First-principles data

Q: What does HSE06@PBE give for rocksalt MgO?
A: The calculated band gap is 6.19 eV.
When it is measured, the band gap is 7.7 eV (rock salt).

Q: What does DFT-LDA give for a (11-20)-oriented surface of InCdScO4 (R3m, No. 160) (7.0-Å-thick slab)?
A: The calculated band gap is 1.35 eV.

Q: What does DFT (PBE) give for the (100) surface of NiFe (C2/m) (12.3 Å film)?
A: The calculated band gap is 0.00 eV.

Task: estimate the r2SCAN meta-GGA result for InAlN2 (Cm).
Answer: calculated band gap 1.61 eV
Measurements on Al0.5In0.5N (alloy, wurtzite, P63mc) find an optical gap of 2.56 eV (film, sputtered on sapphire, degenerate n-type 10^20-10^21 cm-3, Burstein-Moss shifted).

Task: estimate the DFT (PBE) result for Sr5SbP2O12 (P2/m, No. 10).
Answer: calculated band gap 0.00 eV

Q: What does r2SCAN+SOC give for a film with its surfaces parallel to the (100) planes of IrO2 (thickness ~9 Å, Se replacing the outermost O atoms)?
A: The calculated band gap is 0.00 eV.

Task: estimate the WC result for GaIn3S4 (Pm, No. 6).
Answer: calculated band gap 1.06 eV

Task: estimate the WC result for the (11-20) surface of GaBAsSb (R3m) (5.8 Å film).
Answer: calculated band gap 0.00 eV